ZrTa3N6 (P21/m) | r2SCAN | formation energy per atom -1.38 eV per atom
Ni2Co3Cr (C2/m) | r2SCAN | formation energy per atom 0.09 eV per atom
In2PtPd (P4/mmm) | r2SCAN | formation energy per atom -0.52 eV per atom
Al2Fe3Mn (Cmmm) | r2SCAN | formation energy per atom -0.17 eV per atom